Computed values

N12-SX predicts that Zn2As3Br (C2/c) has a calculated band gap of 2.06 eV.
HSE06 hybrid DFT predicts that RuRh₂Zn intermetallic (Cmmm) has a calculated band gap of 0.00 eV.
HSE06 hybrid DFT predicts that silver nickel telluride (AgNiTe₂) (R3̄m) has a calculated band gap of 0.00 eV.
DFT (PBEsol) predicts that titanium cobalt phosphide (Ti₄CoP) (I422) has a calculated band gap of 0.00 eV.
HSE06 hybrid DFT gives Sc₄Ru₃In intermetallic (P4/mmm) a calculated band gap of 0.00 eV.
r2SCAN+rVV10 gives LiMn3S4F2 (P-3m1) (+2% uniaxial strain along [11-20], other dimensions held) a calculated band gap of 0.00 eV.
HSE12 predicts that zinc tantalum vanadium oxide (ZnTaVO₆) (P1) (+3% (001) biaxial strain, out-of-plane dimension fixed) has a calculated band gap of 4.52 eV.
GW (G0W0@r2SCAN) gives lithium gold sulfide (LiAuS) (Cmcm) a calculated band gap of 2.40 eV.
PBEsol+DMFT predicts that lanthanum iron silicide (LaFe₂Si) (R3̄m) has a calculated band gap of 0.00 eV.
DD-r2SCANH gives Na₂ScO₆Br (R3̄) (keeping the Na₂ScO₆I lattice) a calculated band gap of 3.43 eV.
DFT (PBEsol) gives Ge₄S₆SeTe (R3m) a calculated band gap of 0.00 eV.
N12-SX gives W (P6/mmm) a calculated band gap of 0.00 eV. In the lab, W (Im-3m) shows a band gap of 0 eV (a metal, no gap).